Computed values

| formula | space group | case | functional | calculated smallest direct gap [eV] |
|---|---|---|---|---|
| Zr2TiPt3GeSi2 | Imm2 | +0.75% shear strain between [010] and [001] | PBE0 | 2.562 |
| monoclinic Na₂CuAg₃Cl₆ | No. 5 | -3.6% isotropic strain within the (100) plane | SCAN+rVV10 | 1.267 |